Simulation summary

| formula | symmetry | system | method | remark | result |
|---|---|---|---|---|---|
| PtCo3 | Pm-3m | -2.4% biaxial strain in the (110) plane, other dimensions held | DFT-PBEsol | - | atomic orbital magnetic moment (most magnetic element) 0.064 μB; energy relative to the unstrained structure 26.64 meV/atom; mean in-plane normal stress in the tension-positive convention -15.40 GPa |
| tetragonal MnCoZn₂ | P4/mmm | - | DFT-PBEsol | - | atomic orbital magnetic moment (most magnetic element) 0.015 μB |
| Hg2CuTi-type Mn₂CoGe | - | - | DFT (LDA) | - | atomic orbital magnetic moment (most magnetic element) 0.013 μB |
| tetragonal FePtCu₂ | I-4m2 | - | DFT-PBEsol | - | atomic orbital magnetic moment (most magnetic element) 0.074 μB; Hill-averaged shear modulus G_H 66.46 GPa; E_Hill 179.4 GPa; second-order elastic constant C11 244.0 GPa; second-order elastic constant C12 174.1 GPa; second-order elastic constant C13 174.2 GPa |
| VMnCoPd | Pmmm | on the lattice of VMnCoNi | DFT-PBEsol | doubtful | atomic orbital magnetic moment (most magnetic element) 0.013 μB |
| trigonal Cs₂LiMnH₆ | P-3m1 | - | DFT-PBEsol | doubtful: the smearing may have much effect on the result | atomic orbital magnetic moment (most magnetic element) -0.009 μB |
| tetragonal VMn₂Si | P4/mmm | - | DFT-PBEsol | - | atomic orbital magnetic moment (most magnetic element) 0.011 μB |
| tetragonal CaCoSb₂ | P4/nmm | at 2 GPa | DFT-r2SCAN | doubtful | atomic orbital magnetic moment (most magnetic element) 0.046 μB |
| tetragonal FePt₃ | I4/mmm | -1.5% biaxial strain in the (001) plane | DFT (LDA) | - | atomic orbital magnetic moment (most magnetic element) 0.089 μB; energy relative to the unstrained structure 7.066 meV/atom; mean in-plane normal stress in the tension-positive convention -5.415 GPa |
| cubic VFeCoGa | F-43m | -0.8% uniaxial strain along [001] | DFT-PBEsol | - | atomic orbital magnetic moment (most magnetic element) 0.008 μB; energy relative to the unstrained structure 0.175 meV/atom; longitudinal stress in uniaxial tension (+) or compression (−) -0.614 GPa |
| CoV | Pm-3m | -0.5% uniaxial strain along [110] | DFT-PBEsol | - | atomic orbital magnetic moment (most magnetic element) 0.037 μB; energy relative to the unstrained structure 0.173 meV/atom; longitudinal stress in uniaxial tension (+) or compression (−) -0.896 GPa |
| cubic CrMn₂Co | Fm-3m | +0.8% biaxial strain in the (110) plane | DFT (LDA) | doubtful | atomic orbital magnetic moment (most magnetic element) 0.018 μB; energy relative to the unstrained structure 1.785 meV/atom; mean in-plane normal stress in the tension-positive convention 3.411 GPa |
| tetragonal FeRh₂Al | P4/mmm | - | WC | - | atomic orbital magnetic moment (most magnetic element) 0.059 μB |
| full-Heusler MnCo₂Ge | - | -3% biaxial strain in the (001) plane | DFT (LDA) | - | atomic orbital magnetic moment (most magnetic element) 0.019 μB; mean in-plane normal stress in the tension-positive convention -5.807 GPa |
| rhombohedral CoAg | R-3m | at 8 GPa | DFT (LDA) | - | atomic orbital magnetic moment (most magnetic element) 0.084 μB |
| tetragonal ScMnPb | P4/nmm | - | DFT (LDA) | - | atomic orbital magnetic moment (most magnetic element) 0.041 μB; Hill-averaged Poisson ratio 0.337; longitudinal sound velocity v_l (polycrystalline) 3.998 km/s; polycrystalline shear wave velocity 1.982 km/s; Debye temperature Θ_D from the average sound velocity 248.6 K |